Simulation summary

formula; case; method; remark; isotropic part of the ¹¹⁵In hyperfine interaction [MHz]; axial hyperfine parameter b for indium-115 (with A∥ = a + 2b) [MHz]
c-In2O3; vanadium-on-In substitution, charge 0, spin 1, on the In site with 6 O at a mean 2.19 Å, about C2 symmetry, nucleus: In with 6 O at 2.16 to 2.21 Å, 3.34 Å from the atom with the most spin, mean of 2 alike; r²SCAN on HSE06 geometries; the isotropic part lacks core polarization; 84.2; 0.85